{"formula": "SnSr₃Te₄", "sg": "I4/mmm", "case": "gap: HSE06, wavelength: 589, thickness: 500", "xc": "r2SCAN with independent particles and HSE06's gap, where absorption reaches 1 per μm", "photon energy at α = 1 × 10⁴ cm⁻¹ [eV]": 1.41}
{"formula": "BeK₂Rb₂P₂", "sg": "R3̄m", "xc": "r2SCAN+rVV10", "ΔEf [eV per atom]": -0.5}
{"formula": "Zr2InN", "sg": "P63/mmc", "xc": "phonons alone in PBEsol, at 300 K", "electron mean free path λ (300 K) [nm]": 7.8}
{"formula": "BeLuCsTe₃", "sg": "Cmcm", "xc": "r2SCAN+rVV10", "net magnetic moment μ [μ_B/atom]": 0.0}
{"formula": "Rh₅Sc₃Pr₄O₁₈", "sg": "P2₁", "xc": "r²SCAN", "total (electronic + ionic) dielectric constant": 18}
{"formula": "TaCsTe₃", "sg": "P6₃/mmc", "xc": "r2SCAN+rVV10", "ΔEf [eV per atom]": -0.7}
{"formula": "VRbCl₆", "sg": "F4̄3m", "xc": "r2SCAN+rVV10", "cell volume per atom [Å3/atom]": 28}
{"formula": "Hg₄Ir", "sg": "Im3̄m", "xc": "r²SCAN", "ΔEf [eV per atom]": 0.0}
{"formula": "HgICl", "sg": "Pmc2₁", "xc": "derived from perturbation theory for the dielectric response (r2SCAN)", "difference between the two highest principal refractive indices": 0.403}
{"formula": "AgBa₂O₃", "sg": "Immm", "xc": "r²SCAN", "net magnetic moment μ [μ_B/atom]": 0.0}
{"formula": "ReZnMg₂N₄", "sg": "Pmn2₁", "xc": "r²SCAN", "calculated Eg (direct) [eV]": 0.38}
{"formula": "CdErCsTe₃", "sg": "Cmcm", "xc": "r²SCAN", "remark": "4f levels left out", "calculated VBM–CBM gap [eV]": 1.9}
{"formula": "KLiSO4", "sg": "P63", "xc": "r²SCAN", "remark": "without LO-TO splitting", "top zone-centre optical mode [1/cm]": 1199}
{"formula": "In₂GeF₆", "sg": "P3̄m1", "xc": "r²SCAN", "net magnetic moment μ [μ_B/atom]": 0.0}
{"formula": "Pt₃IrSr₄P₄", "sg": "R3", "xc": "r²SCAN", "minimum over directions of the r2SCAN phonon-limited resistivity ρ at 300 K [μΩ·cm]": 249.94, "ratio of the largest to the smallest principal resistivity calculated with r2SCAN": 1.12, "phonon-limited resistivity at 77 K from the Ziman formula (r2SCAN) [μΩ·cm]": 37.94, "temperature coefficient of resistivity (TCR) due to electron-phonon scattering at 300 K, calculated with r2SCAN [% per K]": 0.373, "Drude momentum relaxation time at T = 300 K calculated with r²SCAN [fs]": 4.5, "intraband plasma energy at the r2SCAN level [eV]": 2.05}
{"formula": "ZnPb₂I₆", "sg": "Pm", "xc": "HSE06", "calculated VBM–CBM gap [eV]": 2.9}
{"formula": "BiPb₃LiO₅", "sg": "Cm", "xc": "HSE06, of the electrons alone, at long wavelengths", "optical anisotropy Δn": 0.235, "index of refraction (n)": 2.100}
{"formula": "MgNa₂SiSe₄", "sg": "I4̄2m", "xc": "GW (G0W0@r2SCAN)", "calculated VBM–CBM gap [eV]": 4.0}
{"formula": "NaBiTeO6", "sg": "P312", "xc": "r²SCAN", "net magnetic moment μ [μ_B/atom]": 0.0}
{"formula": "ordered BiI₀.₅Br₀.₅", "sg": "C2/m", "xc": "rev-vdW-DF2", "ΔEf [eV per atom]": -0.4}
{"formula": "InZr₃N", "sg": "Cmcm", "xc": "PBEsol", "cell volume per atom [Å3/atom]": 18}
{"formula": "Au₂PtTe₆", "sg": "P3̄1m", "xc": "r2SCAN+rVV10", "cell volume per atom [Å3/atom]": 26}
{"formula": "SnCs₂Cl₄", "sg": "I4/mmm", "xc": "r2SCAN+rVV10", "density [g/cm³]": 3.37, "energy above the lowest-energy combination of other phases [meV per atom]": 32, "E_coh per atom [eV per atom]": 3.34}
{"formula": "rock-salt CdSe", "xc": "r2SCAN+rVV10", "density [g/cm³]": 7.03, "energy above the lowest-energy combination of other phases [meV per atom]": 59, "E_coh per atom [eV per atom]": 2.68, "total DOS at the Fermi energy [per eV per atom]": 0.04, "lab value": "CdSe (P63mc): cohesive energy = 108.8 kcal/mol, or 2.359 eV per atom (atomization energy per formula unit); CdSe (cadmoselite, wurtzite type, P63mc): density = 5.66 g/cm³ (X-ray density)"}
{"formula": "ordered Hg₀.₅Zn₀.₅S", "sg": "I4̄2d", "xc": "r2SCAN+rVV10", "density [g/cm³]": 6.18, "energy above the lowest-energy combination of other phases [meV per atom]": 25, "E_coh per atom [eV per atom]": 2.73}
{"formula": "NH₄F", "sg": "P4̄3m", "xc": "rev-vdW-DF2", "ΔEf [eV per atom]": -0.9, "lab value": "NH4F (solid, P63mc): formation enthalpy = -463.96 kJ/mol (298 K)"}
{"formula": "HfBeSi", "sg": "P63/mmc", "xc": "r²SCAN", "net magnetic moment μ [μ_B/atom]": 0.0}
{"formula": "TiY₂SiO₇", "sg": "P2₁", "xc": "r²SCAN", "net magnetic moment μ [μ_B/atom]": 0.0}
{"formula": "BeSnO3", "sg": "R-3c", "xc": "HSE06", "net magnetic moment μ [μ_B/atom]": 0.0}
{"formula": "K2PdPt2Se4", "sg": "Fmmm", "xc": "r2SCAN+rVV10", "density [g/cm³]": 6.44, "energy above the lowest-energy combination of other phases [meV per atom]": 26, "E_coh per atom [eV per atom]": 4.01}
{"formula": "PaAgLa₂O₆", "sg": "P6₃/mmc", "xc": "r²SCAN", "density [g/cm³]": 7.23, "E_coh per atom [eV per atom]": 6.76}
{"formula": "BaAg2As2", "sg": "I4/mmm", "xc": "r²SCAN", "integrated solar absorptance A_sol of an optically flat surface [%]": 58, "plasmonic quality factor −ε1/ε2 at 633 nm": 0.00, "reflectance R at λ = 633 nm [%]": 46, "T_vis (daylight, 10 nm thick film) [%]": 39, "633 nm reflectivity contrast between light polarizations [points]": 25, "ratio of the second-largest to the largest principal plasma energy": 0.78}